## a bilayer of H-WSTe (S-W-Te from the bottom) on H-WSTe (Te-W-S from the bottom) in AbA CbC stacking, sites lettered from the bottom, anions in capitals
rev-vdW-DF2 results
remark: not checked against measurements; sensitive to the choice of valence shells
energy relative to AbA BaB stacking: -3.25 meV per unit cell
interlayer spacing d (between the facing atomic planes): 2.928 Å

## a bilayer of H-MoSeTe (Se-Mo-Te from the bottom) in AbA CbC stacking, sites lettered from the bottom, anions in capitals
HSE06-D3(BJ) on r2SCAN+rVV10 geometries results
remark: not checked against measurements; sensitive to the layer spacing, which this method didn't relax
energy relative to AbA BaB stacking: 43.10 meV per unit cell